Calculated properties

[rev-vdW-DF2//r2SCAN+rVV10] amorphous SiO2 surface with 1.4 free OH/nm², etch step (*O)SiF3 + HF(g) → *OH + SiF4(g) (HF breaking the last Si-O back bond; once the site has reacted with 2 HF), surface Si with pre-reaction bonds to F of 1.56, 1.57 and 1.58 Å and to O of 1.59 Å, of which the 1.59 Å one breaks, lateral cell area 1.45 nm² (remark: r2SCAN+rVV10 missed its lab check on barriers; one patch of a glass that a learned potential made; one site of one small amorphous model; the surface is metastable, as it has a lower form): activation barrier (from the adsorbed state) = 1.04 eV, transition-state energy (relative to the separated reactants) = 0.60 eV, reverse barrier (from the adsorbed products) = 0.78 eV, overall barrier (largest rise from any state to a later one, desorption included) = 1.04 eV
[rev-vdW-DF2//r2SCAN+rVV10] adatom-reconstructed clean Si(111)-2×2, reaction PH3(g) → PH2* + H* (dissociative adsorption; PH2 goes to the Si rest atom and H to the Si adatom) at an adatom and the nearest rest atom (bare Si and bare Si), periodic surface cell, 1.54 nm² (remark: r2SCAN+rVV10 missed its lab check on barriers; the path was followed in a higher electronic state; the surface has already gained unpaired spins): activation barrier (from the adsorbed state) = 0.09 eV